Formula & System & Theory & Remark & Sn–O distance for the scissile bond (attacked to departing atom) [angstrom] & Interatomic distance from the attacked Sn center to the N of the reacting molecule [angstrom] & Interatomic distance between the reacting molecule's N and the migrating H [angstrom] & Leaving O–transferred H separation [angstrom] \\
\hline
glassy ZnSnO$_3$ & reaction Sn-O + NH3 → Sn-NH2 + H-O of one molecule with one Sn-O bond, first-order saddle point, one 2.04 Å bond chosen as representative, attacked Sn (6 O), leaving O (2 Sn, 1 Zn, at 127° and 128° to the bond) & r2SCAN+rVV10 & a learned potential made the glass; other bonds change too; a higher saddle may lie on the way & 2.26 & 2.50 & 1.62 & 1.02 \\